Calculated properties

[optB88-vdW//rev-vdW-DF2] WOCl₄ on CH₃-precovered (4.8 nm⁻²) Si-terminated tetragonal WSi₂(112), 1.24 nm² surface supercell (remark: the same calculation in rev-vdW-DF2 missed its lab check on clean surfaces; includes a transfer of charge that depends on the cell, and is probably overstated; an adsorbed state may be short-lived; it binds differently on the clean surface): adsorption energy difference from the bare surface (positive if weaker) = 1.43 eV
[DD-PBE0 on HSE06 geometries] cubic Y2O3 [Ia-3], Zr on Y's site next to a vacancy of O, charge 0, spin 1/2, on the Y site with 6 O at a mean 2.28 Å, about C1 symmetry, nucleus: Zr with 5 O at 2.08 to 2.32 Å, part of the defect and with the most spin (remark: the isotropic part lacks core polarization): Zr-91 spin-dipolar hyperfine constant A_dip (A∥ = A_iso + 2A_dip) = -7.05 MHz
[r2SCAN meta-GGA] NbP [I41md], NbAs-type structure, in shear on (001) along [110], other stresses relaxed: true stress in shear at 21% strain = 17.3 GPa, true stress in shear at 24.5% strain = 17.1 GPa, true stress in shear at 28% strain = 15.3 GPa
[r²SCAN molecular dynamics] MoS₂, lattice S atom given an initial recoil energy, 2H polytype, coordinated by 3 Mo, 150-atom supercell, T = 0 K, r2SCAN+rVV10 lattice parameters, recoil direction about 3° from [10-10] and 65° from the direction to a bonded neighbor, impact parameter 1.4 Å with the Mo atom 3.7 Å ahead, single trajectory at a recoil energy of 15.7 eV: ΔE_pot at 442.45 fs (relative to the pristine crystal) = 9.48 eV
[r2SCAN meta-GGA] α-Al2O3 [R-3c], Ga on Al's site next to N on O's site, charge +3, C1 symmetry, local vibrational mode: the only one (remark: its lab check passed, but had no case like this; may lie within the host's longitudinal optical band): harmonic vibrational frequency = 890 1/cm
[DFT-LDA] wurtzite AlN with Mg on 12.5% of the cation sites and Zr on 12.5% of the cation sites, with the dopants filling whole columns along c, stress-free, Al36Mg6Zr6N48 cell, lowest unconstrained path found for polarization reversal in 48 formula units (remark: not checked against measurements): ferroelectric switching barrier = 71.0 meV per formula unit
[DFT (PBEsol)] diffusion of the interstitial F along the (011) twin boundary in C54 TiSi2, with a the shortest axis and c the longest (remark: not checked against measurements): ΔEm ([100]) = 1.36 eV, ΔEm ([01-1]) = 1.21 eV
[LAK on r²SCAN geometries] amorphous In-Zn oxide (In:Zn = 1:5), O atom (bonded to 2 In and 2 Zn; 3.75 Å from the defect) at interstitial H (charge +1; as a hydroxyl; nearest metals Zn at 2.4 Å, Zn at 2.5 Å, Zn at 2.5 Å, Zn at 2.6 Å and In at 2.7 Å) (remark: such values missed their lab check; a learned potential made the glass): ¹⁷O quadrupole coupling C_Q (eQV_zz/h) = -2.47 MHz
[r²SCAN on r²SCAN+rVV10 geometries] bare Cu(111), Cl atom (bonded to W, and to Cu of the surface; one of 2 alike) of intact adsorbed WCl5, coverage 1.14 per nm² (remark: may be in another magnetic state): Cl Bader charge (ground state) = -0.53 e, Bader charge on core-ionised Cl, counting the hole's positive charge = -0.02 e, core-hole-induced increase in the adsorbate's Bader electron count (overestimates CT) = 0.79
[DD-PBE0 on HSE06 geometries] diamond-cubic Ge [Fd-3m, no. 227], point defect Cd_Ge, at the measured lattice, charge 0, spin 1, about C3v symmetry, nucleus: Ge with 3 Ge at 2.41 to 2.44 Å and 1 Cd at 2.57 Å, with the most spin, mean of 3 alike (remark: probably depends on the cell's size; sensitive to the k-mesh): net spin within the atom's Voronoi cell = 0.140 electrons
[optB88-vdW//rev-vdW-DF2] SiH₄(ads) → SiH₃(ads) + H(ads) on acetylacetonate-covered Ir(111) (1.9 ligands/nm²), 1.61 nm² cell, acac: acetylacetonate (remark: the same calculation in rev-vdW-DF2 missed its lab check on clean surfaces' barriers; a bond is so stretched that an adsorbate may be little more than its pieces; the path may rise further; only an estimate, as no saddle converged): activation energy of the reverse reaction from the separately adsorbed products = 2.21 eV
[HSE06 hybrid DFT] monoclinic HfO₂, Sc_Hf–W_Hf center, charge -1, spin 1, about C1 symmetry, nucleus: O with 2 Hf at 2.04 to 2.10 Å and 1 W at 2.06 Å, 2.06 Å from the atom with the most spin: ¹⁷O HFC principal value Aii (lowest in magnitude) = 2.95 MHz, principal component of A(¹⁷O) with the second-largest magnitude = -3.67 MHz, largest-magnitude principal value of the ¹⁷O hyperfine tensor = 7.63 MHz, A_iso^core(¹⁷O) = 2.39 MHz
[HISS] Si_N near the interface of the Si₃N₄-capped polar faces of GaN, 3.9 Å deep in GaN, interface 1, Ga-face (0001) GaN/Si₃N₄ (remark: one site in one model; shallow levels aren't counted; includes a wider rearrangement of the stack): most stable defect charge state with the Fermi energy at the valence-band maximum of GaN = 3 e, stable charge state at the CBM of GaN = -1 e
[HSE06-D3(BJ)//r²SCAN+rVV10] (111) surface of silicon with every outermost atom terminated by a single bromine atom, etch step (*Si)3SiBr + H2O(g) → (*Si)3Si(OH) + HBr(g) (H2O replacing Br), 1.15 nm² supercell (remark: its k-points omit Γ, so the gap may be too wide): computed electronic band gap of the thin slab prior to the step, with surface states included = 1.71 eV, highest occupied level of the slab relative to the vacuum level before reaction = -6.01 eV, slab conduction band minimum (CBM) including surface states, relative to vacuum, before reaction = -4.29 eV, computed HOMO–LUMO gap of the thin slab at the transition state, including surface states = 1.70 eV, computed thin-slab band gap including surface states after the reaction step and removal of any gaseous product = 1.72 eV, slab HOMO energy vs. vacuum after reaction, with any gas-phase product removed = -5.98 eV
[harmonic transition-state theory on RPBE//rev-vdW-DF2] reaction Ru(cod)(CO)3* → Ru(cod)(CO)2* + CO* on Ru(0001) precovered with 1.3 cod per nm², 1.59 nm² cell, cod: 1,5-cyclooctadiene (remark: no saddle, as the path falls straight to the products; may be too fast, as any rise to the separated fragments isn't counted): common logarithm of the reaction probability per surface collision from the gas phase at 300 °C, layer blocking not included = 0.0
[r²SCAN molecular dynamics] pristine Mo(110) after an uptake of 7.2 H atoms nm⁻², recoil ejection of MoH from the surface, single trajectory, E_recoil = 8.089 eV, whole-group kick of MoH (shared ligands counted) outward along the normal, 10 Mo-Mo + 1 Mo-H + 2 H-Mo anchoring bonds, Mo depth 1.11 Å below the highest atom, 0.84 nm² cell at 0 K, departing fragment = kicked atoms + attached ligands − anything broken off: sum of the atomic-sphere magnetic moments of the departing fragment at 13.99 fs = 0.00 μ_B, sum of the atomic-sphere magnetic moments of the departing fragment at 27.19 fs = 2.09 μ_B, sum of the atomic-sphere magnetic moments of the departing fragment at 42.59 fs = 2.91 μ_B, sum of the atomic-sphere magnetic moments of the departing fragment at 60.13 fs = 3.58 μ_B, sum of the atomic-sphere magnetic moments of the departing fragment at 82.13 fs = 4.07 μ_B, sum of the atomic-sphere magnetic moments of the departing fragment at 110.73 fs = 4.30 μ_B
[DFT (PBEsol)] α-cristobalite SiO₂(101) surface with 4.9 single silanol groups per nm², band of the Si-O stretch of O bonded to Hf and Si (mixed with the bend of OH bonded to Hf and Si; one mode per cell) at the reacting site after the step O-HfCl3* + Me2NNH2 → O-HfCl2(NHNMe2)* + HCl (earlier: HfCl4 binds at O-H and loses Cl as HCl), 1.6 nm² supercell (remark: not checked against measurements; the product may have lower forms): IR intensity per cell from the dynamic dipole normal to the surface = 260 km/mol
[r²SCAN+rVV10] Sn_2 cluster on uncovered β-Si₃N₄(0001), lowest-energy flat-lying configuration (remark: the surface is metastable, as it has a lower form): closest Sn···Sn contact within the cluster = 3.10 angstrom, d_min(N_surf) = 2.13 angstrom, cluster charge by Bader (QTAIM) partitioning = 1.28 e, net Hirshfeld spin moment of the cluster = 0.0 μ_B, adhesion energy from a single-point free-cluster reference at the supported geometry (positive if bound) = 6.30 eV
[RPBE on rescaled r²SCAN geometries] Re [P6₃/mmc, no. 194], free-standing [10-10] NW (diameter 0.48 nm), temperature 300 K, axial current flow, 6 atoms in the 1D unit cell (remark: not checked against measurements; functionals differ widely on its moments): Sharvin conductance = 1.63 G₀, G_ballistic/A = 0.674 ×10¹⁵ S/m², Sharvin conductance per unit area relative to the bulk value = 0.611, fraction of bulk conductivity at the same constant scattering time = 0.208
[HSE06 hybrid DFT] interstitial O near the interface of amorphous HfO2 on amorphous InGa3Zn2O8, 3.1 Å into the amorphous HfO2 from interface 1, bonded to 1 Hf + 2 O at charge +2, bonded to 4 Hf at charge -2 (remark: one site in one model; the defect moves or rebonds away from this site; this method missed its lab check; includes rebonding): vertical transition level relative to the a-InGa₃Zn₂O₈ valence band maximum, q = +1 → 0 = 3.49 eV, reorganization energy in the final charge state, q = +1 → 0 = 1.70 eV, vertical transition level relative to the a-InGa₃Zn₂O₈ valence band maximum, q = 0 → +1 = 0.53 eV, reorganization energy in the final charge state, q = 0 → +1 = 1.26 eV, ΔQ = (Σ mi ΔR_i²)^½ between charge states +1 and 0 = 8.5 amu^½ Å
[harmonic transition-state theory on r²SCAN+rVV10//rev-vdW-DF2] reaction SiH3N(CH3)2* → N(CH3)2* + SiH3* on Si-terminated PtSi(011) (axes b < a < c) precovered with 6.3 Cl per nm², 1.58 nm² surface supercell (remark: the same calculation in rev-vdW-DF2 missed its lab check on clean surfaces' barriers; the surface itself rearranges; may be too fast, as any rise to the separated fragments isn't counted): log10 of the forward rate coefficient in s⁻¹ at 200 °C = -3.1, log10 of the forward rate coefficient in s⁻¹ at 300 °C = -0.8, log10 of the forward rate coefficient in s⁻¹ at 400 °C = 0.8, common logarithm of the reaction probability per surface collision from the gas phase at 300 °C, layer blocking not included = -14.4
[r²SCAN+rVV10] one C atom on free-standing graphene with a six-atom hole (one ring) whose 6 rim atoms each carry one H (remark: not checked against measurements; roughly relaxed, and needn't be a minimum or a saddle): total energy referenced to the isolated atom, held at the widest channel's constriction = 0.30 eV
[r²SCAN + Kubo-Greenwood on PBEsol geometries] MoSi₂ [I4/mmm, no. 139], randomly distributed substitutional Mo on Si sites, 5% of Si sites or 3.2 defects per 100 total sites, initial magnetic moments parallel, no phonons, isotropic average (remark: the true value may be far higher, owing to localization; the host has few or slow carriers, so it may be off severalfold; this functional tends to overestimate metals' moments; relaxed without spin): single-spin-channel residual resistivity ρ0 (spin parallel to the initial magnetisation) = 840 μΩ-cm, spin-down residual resistivity (spin antiparallel to the initial moments) = 820 μΩ-cm
[binary-encounter-Bethe (BEB) theory on G0W0 levels//ωB97X-D3(BJ)] gaseous WO2Cl2, name: dichlorodioxotungsten (remark: not checked against measurements): electron-impact ionisation rate coefficient for Maxwellian electrons at kT = 2 eV = 1.3e-16 m³/s, electron-impact ionisation rate coefficient for Maxwellian electrons at kT = 3 eV = 1.6e-15 m³/s, electron-impact ionisation rate coefficient for Maxwellian electrons at kT = 5 eV = 1.3e-14 m³/s, electron-impact ionisation rate coefficient for Maxwellian electrons at kT = 10 eV = 8.1e-14 m³/s